formula  symmetry  theory  result
Fr3LiF4  C2/m, No. 12  r²SCAN  2p orbital population per F atom (occupied states) 5.8; band center ε_2p − E_VBM of occupied F states -0.60 eV
La3Rh2In3  C2/m, No. 12  r²SCAN  5s orbital population per In atom (occupied states) 1.2; centre of gravity of the occupied In 5s states with respect to the Fermi energy -5.65 eV; 5p orbital population per In atom (occupied states) 2.0; centre of gravity of the occupied In 5p states with respect to the Fermi energy -1.97 eV
Ca2Co2AlC  Immm, No. 71  r²SCAN  3d orbital population per Co atom (occupied states) 7.9; centre of gravity of the occupied Co 3d states with respect to the Fermi energy -1.91 eV; 3p orbital population per Al atom (occupied states) 2.7; centre of gravity of the occupied Al 3p states with respect to the Fermi energy -2.19 eV; 2p orbital population per C atom (occupied states) 3.7; centre of gravity of the occupied C 2p states with respect to the Fermi energy -3.06 eV
Ag3Zn2F8  C2/m, No. 12  r²SCAN  4d orbital population per Ag atom (occupied states) 9.7; band center ε_4d − E_VBM of occupied Ag states -2.10 eV; 3d orbital population per Zn atom (occupied states) 10; band center ε_3d − E_VBM of occupied Zn states -4.24 eV; 2p orbital population per F atom (occupied states) 5.7; band center ε_2p − E_VBM of occupied F states -3.85 eV
V4Mo2Al3C3  C2/c, No. 15  r²SCAN  2p orbital population per C atom (occupied states) 3.2; centre of gravity of the occupied C 2p states with respect to the Fermi energy -5.07 eV
C19H31ClN2O  P1, No. 1  r2SCAN+rVV10  2p orbital population per N atom (occupied states) 3.5; band center ε_2p − E_VBM of occupied N states -5.78 eV; 3p orbital population per Cl atom (occupied states) 5.7; band center ε_3p − E_VBM of occupied Cl states -0.48 eV
Ti6InGa2  P42/mnm  r²SCAN  3d orbital population per Ti atom (occupied states) 2.9; centre of gravity of the occupied Ti 3d states with respect to the Fermi energy -1.39 eV; 5s orbital population per In atom (occupied states) 1.1; centre of gravity of the occupied In 5s states with respect to the Fermi energy -6.30 eV; 5p orbital population per In atom (occupied states) 2.4; centre of gravity of the occupied In 5p states with respect to the Fermi energy -3.41 eV
CdV2(P2O7)2  P-1, No. 2  r2SCAN+U  2p orbital population per O atom (occupied states) 5.0; band center ε_2p − E_VBM of occupied O states -4.73 eV